At the rev-vdW-DF2 level, tetragonal Li2Sr2STeF2 in P4mm, No. 99 shows an average volume per atom of 19.7 Å³/atom.